a-InGaZnO (In:Ga:Zn = 2:3:1), O atom (bonded to 3 In and 1 Zn; 2.74 Å from the defect) at an O vacancy (charge +2; the missing O was bonded to 3 In and 1 Ga; nearest metals In at 2.4 Å, In at 2.4 Å, In at 2.5 Å, Ga at 2.6 Å and Ga at 2.6 Å) by LAK on r²SCAN geometries (remark: such values missed their lab check; a learned potential made the glass; includes a lasting rearrangement of the glass; the sign means little, as η is near 1) -> ¹⁷O NMR quadrupolar coupling parameter C_Q -2.33 MHz
non-crystalline In-Zn oxide of metal composition In:Zn = 5:1, O atom (bonded to 3 In; 2.62 Å from the defect) at an O vacancy (charge +2; the missing O was bonded to 4 In; nearest metals In at 2.1 Å, In at 2.4 Å, In at 2.6 Å, In at 3.1 Å and In at 3.1 Å) by LAK on r²SCAN geometries (remark: such values missed their lab check; a learned potential made the glass) -> ¹⁷O NMR quadrupolar coupling parameter C_Q 4.69 MHz